Computed values

[r2SCAN] Sn₂GeSi₂ in C2/m, #12: lattice constant a = 7.243 Å, lattice constant b = 4.184 Å, lattice constant c = 17.48 Å
[MS1] KLaFe₂O₆ in P4/mmm, #123, V_La× center, relative to the pure elements, supercell of 40 atoms (remark: doubtful: it includes the strain energy of another functional's geometry): formation energy = 11.61 eV
[r2SCAN-L] BaPdAgZn in R3m, #160 (remark: doubtful: it includes the strain energy of another functional's geometry): formation energy = -0.42 eV/atom
[r2SCAN] chalcopyrite MgSiAs2 in I-42d, Mn substituting for Si, 1 in 8: lattice constant a = 5.922 Å, lattice constant c = 10.73 Å, mean distance from the doped site to its 4 nearest neighbours = 2.416 Å, change in volume per atom = 0.582 %
[HSE12s] Ca₂Pd₄InSn, (101̄0)-oriented film, about 8 Å thick, with strontium in place of the outermost calcium: calculated band gap = 0.00 eV
[HSE03+SOC] NbPt₂(100) in Immm, #71, slab thickness = 4.2 Å: work function = 4.81 eV
[LDA] CoPt₃Cu₃(112̄0) in R3m, #160, slab thickness = 5.3 Å: magnetic moment = 0.25 μB/atom
[rVV10] BiSb₂GaSe₆ in Cm, #8 (remark: without LO-TO splitting): highest zone-center phonon = 202 cm-1
[HSE03] La₃NTeSe in P2₁/m, #11: calculated band gap = 0.00 eV
[PBEsol] MnCr₂B₄ in Immm, #71: lattice constant a = 2.890 Å, lattice constant b = 2.920 Å, lattice constant c = 12.89 Å, density = 6.175 g/cm³, mean distance to the nearest neighbour = 1.907 Å, mean distance from Cr to its 7 nearest neighbours = 2.146 Å
[HSE06] Co₂PtNi₃ in R3̄m, #166 (remark: doubtful: the run may have ended in a false, metastable or unconverged electronic or spin state): density of states within about 0.4 eV of the Fermi level = 0.418 states/eV per atom
[SevenNet-0 (machine-learned potential)] Ni₂AuSn₂Sb₂ in R3̄m, #166: elastic constant C44 = 15.36 GPa, Poisson's ratio (Hill average) = 0.417, longitudinal speed of sound in a polycrystal = 3.337 km/s, transverse speed of sound in a polycrystal = 1.259 km/s, elastic Debye temperature = 155.0 K
[HSEsol] Ra₂TeF₂(101) in I4/mmm, #139, slab thickness = 8.5 Å: calculated smallest direct gap = 2.062 eV
[HISS+SOC] Ba₂As, (100)-oriented film, about 10 Å thick, with calcium in place of the outermost barium: calculated band gap = 0.00 eV
[r2SCAN] Hf3ZrCo4 in R-3m, neutral Co vacancy (next to 5 Hf and 3 Zr), 32-atom cell: density of states within about 0.4 eV of the Fermi level = 0.500 states/eV per atom, spin polarisation near the Fermi level = 56.92 %, net spin moment of the cell = 13.09 μB, largest spin moment on one atom = 1.473 μB
[r2SCAN+D4] NaAgF₂ in C2/m, #12: volume = 14.7 Å³/atom
[HSEsol] NbVO₅ in P4/nmm, #129: calculated band gap = 3.06 eV
[HLE16] Cd2Zn3Se5 in R3m, neutral Se vacancy (site 4 of 5), 40-atom cell: calculated widest gap near the Fermi level = 1.659 eV, calculated gap between filled and empty levels = 1.659 eV
[PBEsol] Ca₂CrN₃ in P1̄, #2, Na_Ca center (site 1 of 2), 1 of 12 replaced: net spin moment of the cell = 1 μB, largest spin moment on one atom = 0.145 μB
[MACE-MPA-0 (machine-learned potential)] Mg₂Cd₂Zn₄AsTe₇ in Cm, #8, intermediate pair: interaction energy of the pair (negative for attraction) = 0.351 eV
[r2SCAN+SOC] La3IrIn3Sn2 in P-62m: density of states within about 0.4 eV of the Fermi level = 0.371 states/eV per atom
[r2SCAN+SOC] PdTl₂F₆(101̄0) in P3̄m1, #164, slab thickness = 10.2 Å: calculated band gap = 2.05 eV
[PET-OMAD-S (machine-learned potential)] ZrPt₄Pd in Cmcm, #63: formation energy = -0.71 eV/atom
[r2SCAN+SOC] HfTi₂Sb in Cmcm, #63: density of states within about 0.2 eV of the Fermi level = 0.729 states/eV per atom